{"compound": "α-cristobalite SiO2(101) with 4.9 single silanols per nm²", "system": "band of the torsion of OH bonded to Si (one mode per cell) at the reacting site after the step O-Ru(C5H5)* + H2O → O-Ru(OH)* + CpH (earlier: RuCp2 binds at O-H and loses Cp as CpH), 1.6 nm² cell", "method": "r2SCAN+rVV10", "remark": "not checked against measurements; the product may have lower forms", "IR band intensity per simulation cell (electric field along the surface normal) [km/mol]": 3.8}
{"compound": "rutile TiO2", "space_group": "P42/mnm", "system": "F on O's site next to F on O's site, charge +1, spin 1/2, about C1 symmetry, nucleus: O with 3 Ti at 1.88 to 2.03 Å, 2.03 Å from the atom with the most spin", "method": "r2SCAN on HSE06 geometries", "remark": "this charge is never the stable one", "spin density integrated over the atom's Voronoi cell [electrons]": 0.009}
{"compound": "amorphous In-Ga oxide (In:Ga = 1:2)", "system": "Ga atom (bonded to 4 O; 3.67 Å from the defect) at interstitial H (charge -1; as H on metal; nearest metals Ga at 1.5 Å, Ga at 2.8 Å, Ga at 3.0 Å, Ga at 3.3 Å and In at 3.4 Å)", "method": "DFT (r2SCAN)", "remark": "not checked against measurements; a learned potential made the glass; usually not the lowest form at this charge; without the cell's charged background, about 0.2 eV higher per unit of positive charge; with the core hole its sign may differ", "initial-state Ga 1s core-level binding energy shift relative to the Ga average in the defect-free film [eV]": -0.11, "initial-state Ga 1s core-level binding energy shift relative to the same atom in the defect-free structure [eV]": 0.01}
{"compound": "cubic BAs", "system": "Hᵢ–As(B) pair, charge 0, C3v symmetry, local vibrational mode: the highest of 2, mainly a stretch of As-H", "method": "RPBE at r2SCAN's lattice", "harmonic mode frequency ω (64-site supercell, Brillouin zone sampled at one point) [cm^-1]": 1715}
{"compound": "c-BN", "system": "Hf hopping between interstitial positions, path: the lowest for long-range travel, charge +4", "method": "DFT (r2SCAN)", "remark": "not checked against measurements", "lowest eigenvalue of the saddle-point elastic dipole tensor relative to the orientation-averaged ground state (positive for lattice expansion) [eV]": -17.2, "second-largest eigenvalue of the migration dipole tensor P_sad − ⟨Pgs⟩, ground state averaged over its orientations, positive sign for dilation [eV]": 12.5, "max. principal value of the migration dipole tensor, transition state minus orientational average of the ground state (> 0 for expansion) [eV]": 32.1}
{"compound": "thermal ALD of copper on Cu(111) with [CuCl]3 as the precursor, followed by O₂ and then NH₃", "system": "doses: 10 Pa for 2 s then 100 Pa for 10 s then 100 Pa for 10 s, with 5 s purges", "method": "a mean-field microkinetic model on rev-vdW-DF2 (worse than guessing on published processes)", "remark": "this model missed its lab check; growth may be false or begin too cold, as the functionals may put it too far downhill; saturation is unsure, as dense layers rebuild the surface; no growth of Cu, with solid Cu3N (which is unstable to its elements at 300 °C, and so stands for an impure film) favoured", "net areal density of Cu atoms added per cycle at 100 °C [atoms/nm²]": 0.00, "net areal density of Cu atoms added per cycle at 200 °C [atoms/nm²]": 0.00}
{"compound": "hydroxylated α-Al₂O₃(0001) with 15.3 bridging OH per nm²", "system": "reaction O-H* + TiBr4 → O-TiBr3* + HBr (first ligand exchange), calculated in a cell of 1.37 square nanometers", "method": "r2SCAN+rVV10", "newly formed Ti–O bond distance in the final state [Å]": 1.82}
{"compound": "(10-14) MgCl₂", "system": "ligand transfer Cl* + Hacnac → acnac* + HCl (acnac = 4-iminopent-2-en-2-olate), which hands acnac to a top Mg atom (originally bonded to 5 Cl), simulation cell with a 1.56 nm² cross-section parallel to the surface", "method": "r2SCAN+rVV10", "remark": "not checked against measurements; the product has a lower form", "energy change of reaction, separated reactants to products after desorption [eV]": 0.55, "ΔE_des of the gaseous product [eV]": 0.49}